Simulation summary

Calculations on monoclinic hafnium tin oxide HfSn3O8 in P2, #3 with r2SCAN yield a hole mass (harmonic mean over directions) of 2.412 m_e.
With PBEsol, we obtain for rhombohedral CuGaOS in R3m, #160 a volume of 15 Å³/atom.
Calculations on GaAl3SbPAs2 in Imm2 (Imm2 order with 100% unlike pairs) with r2SCAN+D3(BJ) yield a volume of 23 Å³/atom.
With revM11, we obtain for triclinic C11H12FAtN4O3 in P1, #1 a calculated band gap of 9.2 eV.